{"compound": "C10H11CoNO8", "space_group": "P2_1", "method": "r²SCAN+rVV10", "in-plane electron effective mass [m0]": 24, "m*_DOS (electrons) [m0]": 14, "effective density of states for electrons at T = 300 K [per cm³]": 1.3e+21, "E(next same-spin CB) − E(lowest CB) [eV]": 0.10, "hole effective mass [m0]": 18, "effective hole mass in the layer plane [m0]": 12}
{"compound": "MoIr2Zn2", "space_group": "Cmmm", "method": "r2SCAN", "E_f [eV per atom]": -0.25}